Simulation summary

PET-MAD, harmonic, on a structure that the potential relaxed and DFT didn't run on Tl2ThF6 (P-62m), element: F finished: rms displacement of F along one axis at 298 K from a machine-learned potential = 0.144 angstrom